[r2SCAN+rVV10] BiInTl (P-6m2, No. 187): worst-axis ρ0λ = 13.2 ×10⁻¹⁶ Ω m²